Calculated properties

Formula, Symmetry, System, Theory, Result
BiFeO3, P4mm, "+1.6% biaxial strain in the (001) plane, other dimensions held", rev-vdW-DF2, mean distance to the nearest neighbour 2.004 Å; shortest distance from Fe to its first shell of neighbours 1.846 Å; longest distance from Fe to its first shell of neighbours 1.996 Å
rhombohedral InCu3O2, "R-3m, no. 166", pressure: 2.5 GPa, DFT (PBEsol), lattice constant a 5.635 Å; lattice constant c 9.684 Å; density 6.314 g/cm³; mean distance to the nearest neighbour 1.923 Å; shortest distance from O to its first shell of neighbours 1.829 Å; longest distance from O to its first shell of neighbours 1.829 Å